ωB97X-D3(BJ) gives the product complex of the gas-phase reaction Al(CH3)3 + Si(NH2)(OSiH3)3 → Al(CH3)2(NH2) + Si(CH3)(OSiH3)3 (singlet; second reactant: a molecular model of an amino group on oxide; surface modeled: silicon oxynitride) an entropy at 298 K and 1 bar relative to the separated reactants of -235.4 J/(mol K), a Al-O distance (additional bond between the two reactants) of 1.88 Å, a Al-O Mayer bond order (additional bond between the two reactants) of 0.57 and a total Hirshfeld charge on the first reactant's atoms of 0.05 e.

ωB97X-D3(BJ) predicts that the product adduct in the gas-phase ligand-exchange reaction of WO2Cl2 with Si2H6 to give WH(O)2Cl and SiH3SiH2Cl (singlet) has an entropy at 298 K and 1 bar relative to the separated reactants of -147.7 J/(mol K) and a total Hirshfeld charge on the first reactant's atoms of -0.08 e.

ωB97X-D3(BJ) predicts that the product complex of the gas-phase ligand exchange WCl6 + AlH(CH3)2 → WHCl5 + Al(CH3)2Cl (singlet) has an entropy at 298 K and 1 bar relative to the separated reactants of -145.0 J/(mol K), a Cl-Al distance (additional bond between the two reactants) of 2.42 Å, a Cl-Al Mayer bond order (additional bond between the two reactants) of 0.45 and a total Hirshfeld charge on the first reactant's atoms of 0.01 e.

ωB97X-D3(BJ) gives the reactant complex of the gas-phase oxidative addition Ir(EtCp) + SiH2Cl2 → IrH(SiHCl2)(EtCp) (triplet) an entropy at 298 K and 1 bar relative to the separated reactants of -164.6 J/(mol K), a Ir-Cl distance (additional bond between the two reactants) of 2.39 Å, a Ir-Cl Mayer bond order (additional bond between the two reactants) of 0.46, a total Hirshfeld charge on the first reactant's atoms of 0.07 e and a net spin population on the first reactant's atoms of 1.54.

ωB97X-D3(BJ) predicts that the complex of WH(O)Cl$_{3}$ with AlH$_{2}$Cl formed when WOCl$_{4}$ and AlH$_{3}$ exchange ligands in the gas phase (singlet) has an entropy at 298 K and 1 bar relative to the separated reactants of -136.1 J/(mol K), a W-Al distance (additional bond between the two reactants) of 3.04 Å, a W-Al Mayer bond order (additional bond between the two reactants) of 0.20, a W-H distance (additional bond between the two reactants) of 1.99 Å, a W-H Mayer bond order (additional bond between the two reactants) of 0.38 and a Cl-Al distance (additional bond between the two reactants) of 2.27 Å.

ωB97X-D3(BJ) predicts that the reactant complex of the gas-phase reaction Al(CH3)3 + HOSiH2OSiH2OH → Al(OSiH2OSiH2OH)(CH3)2 + CH4 (singlet; second reactant: a molecular model of a pair of neighbouring silanols; surface modeled: silica) has an entropy at 298 K and 1 bar relative to the separated reactants of -188.1 J/(mol K) and a total Hirshfeld charge on the first reactant's atoms of -0.22 e.

ωB97X-D3(BJ) predicts that the reactant complex of the gas-phase abstraction Rh(acac)(cod) + H → Rh(CH3C(O)CHC(CH2)O)(cod) + H2 (doublet; acac: acetylacetonate, cod: 1,5-cyclooctadiene) has an entropy at 298 K and 1 bar relative to the separated reactants of -84.7 J/(mol K), a Rh-H distance (additional bond between the two reactants) of 1.54 Å, a Rh-H Mayer bond order (additional bond between the two reactants) of 0.93, a total Hirshfeld charge on the first reactant's atoms of 0.10 e and a net spin population on the first reactant's atoms of 0.99.

ωB97X-D3(BJ) gives the reactant complex (RC) for the ligand-exchange reaction MoBr$_{4}$ + Al(CH$_{3}$)$_{2}$Cl → MoBr$_{3}$Cl + Al(CH$_{3}$)$_{2}$Br in the gas phase (triplet) an entropy at 298 K and 1 bar relative to the separated reactants of -183.4 J/(mol K), a Mo-C distance (additional bond between the two reactants) of 2.46 Å, a Mo-C Mayer bond order (additional bond between the two reactants) of 0.47, a total Hirshfeld charge on the first reactant's atoms of 0.13 e and a net spin population on the first reactant's atoms of 1.92.

ωB97X-D3(BJ) gives the reactant complex for MoOF$_{4}$ + cyclo[NHSiH$_{2}$NHSiH$_{2}$] → MoO(NHSiH$_{2}$NHSiH$_{2}$F)F$_{3}$ in the gas phase (singlet; second reactant: a molecular model of a silazane ring of two Si; surface modeled: silicon nitride) (remark: a structure keeps a stray imaginary mode) an entropy at 298 K and 1 bar relative to the separated reactants of -168.9 J/(mol K).

ωB97X-D3(BJ) predicts that the reactant complex of the gas-phase abstraction Cu(dmap)2 + H → Cu(CH3N(CH2)CH2CH(CH3)O)(dmap) + H2 (singlet; dmap: 1-dimethylamino-2-propoxide) has an entropy at 298 K and 1 bar relative to the separated reactants of -108.7 J/(mol K), a Cu-H distance (additional bond between the two reactants) of 1.42 Å, a Cu-H Mayer bond order (additional bond between the two reactants) of 0.82 and a total Hirshfeld charge on the first reactant's atoms of 0.05 e.

ωB97X-D3(BJ) predicts that the product complex of the gas-phase ligand exchange MoCp2Cl2 + AlH3 → MoHCp2Cl + AlH2Cl (singlet) has an entropy at 298 K and 1 bar relative to the separated reactants of -162.2 J/(mol K), a Cl-Al distance (additional bond between the two reactants) of 2.31 Å, a Cl-Al Mayer bond order (additional bond between the two reactants) of 0.59 and a total Hirshfeld charge on the first reactant's atoms of 0.16 e.

ωB97X-D3(BJ) gives the reactant complex of the gas-phase reaction Hf(CH3)2Cp2 + SiF(OH)(OSiH3)2 → Hf(OSiF(OSiH3)2)(CH3)Cp2 + CH4 (singlet; second reactant: a molecular model of a silanol beside a fluoride; surface modeled: silica) an entropy at 298 K and 1 bar relative to the separated reactants of -189.7 J/(mol K) and a total Hirshfeld charge on the first reactant's atoms of 0.04 e.

ωB97X-D3(BJ) gives an intermediate of the gas-phase ligand exchange Ni(EtCp)2 + AlH3 → NiH(EtCp) + AlH2(EtCp) (triplet, with both the old and the new bonds) an entropy at 298 K and 1 bar relative to the separated reactants of -148.7 J/(mol K), a Ni-Al distance (additional bond between the two reactants) of 2.94 Å, a Ni-Al Mayer bond order (additional bond between the two reactants) of 0.21, a total Hirshfeld charge on the first reactant's atoms of 0.18 e and a net spin population on the first reactant's atoms of 1.92.

ωB97X-D3(BJ) gives the reactant complex of the gas-phase abstraction Rh(cod)Cp + CH3 → Rh(cyclo[CH2CH2CHCHCH2CHCHCH])Cp + CH4 (doublet; cod: 1,5-cyclooctadiene) an entropy at 298 K and 1 bar relative to the separated reactants of -106.9 J/(mol K), a total Hirshfeld charge on the first reactant's atoms of 0.00 e and a net spin population on the first reactant's atoms of 0.02.

ωB97X-D3(BJ) gives an intermediate in the oxidative addition reaction CuCl + SiH$_{2}$Cl$_{2}$ → Cu(SiH$_{2}$Cl)Cl$_{2}$ in the gas phase (singlet, with both the old and the new bonds, off the path) an entropy at 298 K and 1 bar relative to the separated reactants of -134.3 J/(mol K) and a total Hirshfeld charge on the first reactant's atoms of -0.16 e.

ωB97X-D3(BJ) gives the gas-phase encounter complex of Si(CH$_{3}$)$_{3}$(OCH$_{3}$) and Si(O)(OSiH$_{3}$)$_{3}$ leading to Si(CH$_{3}$)$_{3}$(OCH$_{2}$) and Si(OH)(OSiH$_{3}$)$_{3}$ (doublet; second reactant: a molecular model of a non-bridging oxygen, which is an Si-O radical; surface modeled: silica) an entropy at 298 K and 1 bar relative to the separated reactants of -217.0 J/(mol K), a total Hirshfeld charge on the first reactant's atoms of 0.14 e and a net spin population on the first reactant's atoms of 0.10.

ωB97X-D3(BJ) predicts that the product adduct in the gas-phase ligand-exchange reaction of AlF3 with AlCl3 to give AlClF2 and AlCl2F (singlet) has an entropy at 298 K and 1 bar relative to the separated reactants of -161.2 J/(mol K), a F-Al distance (additional bond between the two reactants) of 1.81 Å, a F-Al Mayer bond order (additional bond between the two reactants) of 0.62 and a total Hirshfeld charge on the first reactant's atoms of 0.01 e.

ωB97X-D3(BJ) (ωB97X-V for some structures) gives the complex of MoHCl$_{4}$ with BH$_{2}$Cl formed when MoCl$_{5}$ and BH$_{3}$ exchange ligands in the gas phase (doublet) an entropy at 298 K and 1 bar relative to the separated reactants of -144.5 J/(mol K).

ωB97X-D3(BJ) predicts that the reactant complex of the gas-phase protolysis Ru(EtCp)(dmpd) + HCl → Ru(EtCp)Cl + Hdmpd (singlet; Hdmpd: 2,4-dimethyl-1,3-pentadiene, dmpd: 2,4-dimethylpentadienyl) has an entropy at 298 K and 1 bar relative to the separated reactants of -134.6 J/(mol K) and a total Hirshfeld charge on the first reactant's atoms of 0.08 e.

ωB97X-D3(BJ) gives the pre-reaction complex of the gas-phase ligand exchange ScBr$_{3}$ + SiH$_{3}$N(CH$_{3}$)$_{2}$ → Sc(N(CH$_{3}$)$_{2}$)Br$_{2}$ + SiH$_{3}$Br (singlet) an entropy at 298 K and 1 bar relative to the separated reactants of -177.3 J/(mol K) and a total Hirshfeld charge on the first reactant's atoms of -0.31 e.

ωB97X-D3(BJ) predicts that the product complex of the gas-phase protolysis Al(N(CH3)2)3 + CH3OH → Al(N(CH3)2)2(CH3O) + HN(CH3)2 (singlet) has an entropy at 298 K and 1 bar relative to the separated reactants of -149.4 J/(mol K) and a total Hirshfeld charge on the first reactant's atoms of 0.15 e.

ωB97X-D3(BJ) predicts that the reactant complex (RC) for gas-phase formation of MoO(OSi(OSiH$_{3}$)$_{3}$)(CH$_{3}$O)Br$_{2}$ from MoO$_{2}$Br$_{2}$ and Si(OCH$_{3}$)(OSiH$_{3}$)$_{3}$ (singlet; second reactant: a molecular model of a methoxy group; surface modeled: silica) has an entropy at 298 K and 1 bar relative to the separated reactants of -211.1 J/(mol K) and a total Hirshfeld charge on the first reactant's atoms of -0.01 e.

ωB97X-D3(BJ) predicts that an intermediate along the Pt(CH$_{3}$)$_{2}$(CO)$_{2}$ + SiH$_{4}$ → Pt(SiH$_{3}$)(CH$_{3}$)(CO)$_{2}$ + CH$_{4}$ silylation pathway in the gas phase (singlet, whose only reacting bonds are the old Pt-C and the new Pt-Si) has an entropy at 298 K and 1 bar relative to the separated reactants of -140.5 J/(mol K), a Pt-H distance (additional bond between the two reactants) of 1.57 Å, a Pt-H Mayer bond order (additional bond between the two reactants) of 0.80, a C-Si distance (additional bond between the two reactants) of 4.55 Å, a C-Si Mayer bond order (additional bond between the two reactants) of 0.17 and a total Hirshfeld charge on the first reactant's atoms of 0.21 e.

ωB97X-D3(BJ) predicts that the reactant complex of the gas-phase reaction Hf(CH3O)3Cp + Si(NH2)4 → Hf(NHSi(NH2)3)(CH3O)2Cp + CH3OH (singlet; second reactant: a molecular model of an amino group; surface modeled: silicon nitride) has an entropy at 298 K and 1 bar relative to the separated reactants of -212.5 J/(mol K), a Hf-N distance (additional bond between the two reactants) of 2.45 Å, a Hf-N Mayer bond order (additional bond between the two reactants) of 0.34 and a total Hirshfeld charge on the first reactant's atoms of -0.34 e.

ωB97X-D3(BJ) gives an intermediate in the gas-phase addition of BCl$_{3}$ to WOCl$_{4}$ to form W(BCl$_{2}$O)Cl$_{5}$ (singlet, with both the old and the new bonds) an entropy at 298 K and 1 bar relative to the separated reactants of -173.7 J/(mol K) and a total Hirshfeld charge on the first reactant's atoms of 0.12 e.

ωB97X-D3(BJ) gives the product complex of the gas-phase ligand exchange Ir(acac)(CO)2 + BH3 → IrH(CO)2 + BH2OC(CH3)(CHC(CH3)(O)) (singlet; acac: acetylacetonate) an entropy at 298 K and 1 bar relative to the separated reactants of -141.9 J/(mol K), a Ir-B distance (additional bond between the two reactants) of 2.79 Å, a Ir-B Mayer bond order (additional bond between the two reactants) of 0.15, a Ir-H distance (additional bond between the two reactants) of 1.77 Å, a Ir-H Mayer bond order (additional bond between the two reactants) of 0.25 and a total Hirshfeld charge on the first reactant's atoms of 0.07 e.

ωB97X-D3(BJ) predicts that an intermediate of the gas-phase oxidative addition Ru(dmbd)(CO)2 + H2 → RuH2(dmbd)(CO)2 (singlet, with both the old and the new bonds; dmbd: 2,3-dimethylbutadiene) has an entropy at 298 K and 1 bar relative to the separated reactants of -126.7 J/(mol K) and a total Hirshfeld charge on the first reactant's atoms of -0.02 e.

ωB97X-D3(BJ) gives the entrance-channel complex of the protolysis Al(CH3)2Cl(g) + (CH3)2NNH2(g) → Al(CH3N(CH3)NH)(CH3)2(g) + HCl(g) (singlet) an entropy at 298 K and 1 bar relative to the separated reactants of -191.1 J/(mol K) and a total Hirshfeld charge on the first reactant's atoms of -0.31 e.

ωB97X-D3(BJ) predicts that the complex of Ga(CH$_{3}$)$_{2}$I with Al(CH$_{3}$)I$_{2}$ formed when Ga(CH$_{3}$)$_{3}$ and AlI$_{3}$ exchange ligands in the gas phase (singlet) has an entropy at 298 K and 1 bar relative to the separated reactants of -170.1 J/(mol K), a Ga-I distance (additional bond between the two reactants) of 2.70 Å, a Ga-I Mayer bond order (additional bond between the two reactants) of 0.53 and a total Hirshfeld charge on the first reactant's atoms of -0.05 e.

ωB97X-D3(BJ) gives the complex formed between SiCl$_{3}$(CH$_{2}$CH$_{2}$CH$_{3}$) and Si(OH)$_{2}$(OSiH$_{3}$)$_{2}$ before they react in the gas phase to yield Si(OH)(OSiH$_{3}$)$_{2}$(OSiCl$_{2}$(CH$_{2}$CH$_{2}$CH$_{3}$)) and HCl (singlet; second reactant: a molecular model of a geminal silanol; surface modeled: silica) an entropy at 298 K and 1 bar relative to the separated reactants of -183.3 J/(mol K) and a total Hirshfeld charge on the first reactant's atoms of 0.10 e.

ωB97X-D3(BJ) predicts that the SiHCl3···(CH3)2NNH2 precursor complex on the gas-phase protolysis pathway to SiCl3NHN(CH3)2 + H2 (singlet) has an entropy at 298 K and 1 bar relative to the separated reactants of -178.6 J/(mol K) and a total Hirshfeld charge on the first reactant's atoms of -0.24 e.

ωB97X-D3(BJ) predicts that the reactant complex of the gas-phase reaction Ru(C2H5)Cp(CO)2 + SiF(OSiH3)3 → RuCpF(CO)2 + Si(OSiH3)3(CH2CH3) (singlet; second reactant: a molecular model of a fluoride; surface modeled: silica) has an entropy at 298 K and 1 bar relative to the separated reactants of -193.6 J/(mol K) and a total Hirshfeld charge on the first reactant's atoms of 0.03 e.